Computed values

With r2SCAN+rVV10, we obtain for Ru_3 cluster supported on a WS2 monolayer (energetically best arrangement flat on the substrate) a shortest Ru-Ru distance within the cluster of 2.77 Å, a shortest distance to a surface S atom of 2.14 Å, a net Bader charge on the cluster of 0.67 e, a net Hirshfeld spin moment on the cluster of 0.0 μB and an adhesion energy against the free cluster frozen in this shape (positive if bound) of 5.17 eV.
With r2SCAN+rVV10, we obtain for the clean IrO2(110) surface with an adsorbed Ru_6 cluster (energetically best mounded or standing shape) (remark: the thin slab distorts) a shortest Ru-Ru distance within the cluster of 2.24 Å, a shortest distance to a surface O atom of 2.02 Å, a net Bader charge on the cluster of 2.03 e, a net Hirshfeld spin moment on the cluster of 1.0 μB and an adhesion energy against the free cluster frozen in this shape (positive if bound) of 13.32 eV.
Calculations on a 3-atom Ru cluster on TiN(111), with a full layer of O in the places of the next N (lowest heaped or upright form) with r2SCAN+rVV10 (remark: an idealized termination) yield a shortest Ru-Ru distance within the cluster of 2.29 Å, a shortest distance to a surface O atom of 2.12 Å, a net Bader charge on the cluster of 0.82 e, a net Hirshfeld spin moment on the cluster of 6.8 μB and an adhesion energy against the free cluster frozen in this shape (positive if bound) of 3.10 eV.
With r2SCAN+rVV10, we obtain for the clean GaN(10-10) surface with an adsorbed Ru_6 cluster (energetically best arrangement flat on the substrate) (remark: the flat form isn't level) a shortest Ru-Ru distance within the cluster of 2.21 Å, a shortest distance to a surface N atom of 1.96 Å, a net Bader charge on the cluster of 0.58 e, a net Hirshfeld spin moment on the cluster of 1.8 μB and an adhesion energy against the free cluster frozen in this shape (positive if bound) of 11.70 eV.
With r2SCAN+rVV10, we obtain for an adsorbed Ru 4-mer on clean rutile-type TiO2(110) (energetically best arrangement flat on the substrate) (remark: depends on the slab's thickness) a shortest Ru-Ru distance within the cluster of 2.28 Å, a shortest distance to a surface O atom of 2.14 Å, a net Bader charge on the cluster of 0.98 e, a net Hirshfeld spin moment on the cluster of 0.0 μB and an adhesion energy against the free cluster frozen in this shape (positive if bound) of 5.84 eV.
Calculations on Ru_2 adsorbed on pristine β-Si3N4(0001) (energetically best arrangement flat on the substrate) with r2SCAN+rVV10 (remark: the surface is metastable, as it has a lower form) yield a shortest Ru-Ru distance within the cluster of 2.43 Å, a shortest distance to a surface N atom of 1.95 Å, a net Bader charge on the cluster of 0.44 e, a net Hirshfeld spin moment on the cluster of 2.1 μB and an adhesion energy against the free cluster frozen in this shape (positive if bound) of 8.26 eV.
With r2SCAN+rVV10, we obtain for Ru_3 cluster on α-cristobalite SiO2(101) functionalized with F at 4.9 per nm² (energetically best arrangement flat on the substrate) a shortest Ru-Ru distance within the cluster of 2.31 Å, a shortest distance to a surface F atom of 2.15 Å, a net Bader charge on the cluster of 0.33 e, a net Hirshfeld spin moment on the cluster of 6.0 μB and an adhesion energy against the free cluster frozen in this shape (positive if bound) of 1.13 eV.
With r2SCAN+rVV10, we obtain for a cluster of 6 Ru atoms on the bare (010) surface of α-MoO3 (energetically best arrangement flat on the substrate) a shortest Ru-Ru distance within the cluster of 2.41 Å, a shortest distance to a surface O atom of 1.92 Å, a net Bader charge on the cluster of 3.45 e, a net Hirshfeld spin moment on the cluster of 3.7 μB and an adhesion energy against the free cluster frozen in this shape (positive if bound) of 11.15 eV.